First-principles data

When atomic F on the Si-terminated PtSi(011) surface (axes b < a < c, 1.3 F atoms/nm², most stable site) is calculated with RPBE on rescaled rev-vdW-DF2 geometries (remark: the same calculation in rev-vdW-DF2 missed its lab check on pure metals), the adsorption energy of F referenced to gaseous HF minus ½ H2, negative if exothermic is -1.65 eV.

We ran HSE06-D3(BJ) on r2SCAN+rVV10 geometries on an isolated Ne atom on a freestanding graphene monolayer with a single C vacancy defect (remark: r2SCAN+rVV10 missed its lab check on the few such cases measured) and found that its physisorption energy (negative if bound) is -0.030 eV.

We ran r2SCAN+rVV10 on one H2O molecule on free-standing monolayer h-BN with a triangular 16-atom hole (ten B and six N) whose 12 rim atoms are replaced by O (relaxed defect not equivalent on both faces, the upper face chosen by convention) (remark: r2SCAN+rVV10 missed its lab check on the few such cases measured) and found that its energy of the upper-side physisorbed state relative to the separated gas and sheet, negative if bound is -0.360 eV, its relative energy ΔE at the minimum within the pore (free-gas reference) is -0.34 eV, its permeation barrier measured from the upper-side physisorbed state is 0.071 eV and its overall permeation barrier measured from the well inside the opening is 0.045 eV.

When P adatoms on the stepped Ir(211) surface (1.4 × 10¹⁴ P atoms/cm², lowest-energy position) is calculated with rev-vdW-DF2 (remark: this method missed its lab check on pure metals), the energy change on dissociating gaseous PH3 into one P adatom and 3/2 H2(g) (negative if energy is released) is -2.81 eV.

We ran r2SCAN+rVV10 on one Xe atom on free-standing monolayer h-BN with a triangular 16-atom hole (ten B and six N) whose 12 rim atoms are replaced by O (the relaxed defect's two sides differ, and one is called the upper) (remark: r2SCAN+rVV10 missed its lab check on the few such cases measured) and found that its energy of the upper-side physisorbed state relative to the separated gas and sheet, negative if bound is -0.138 eV.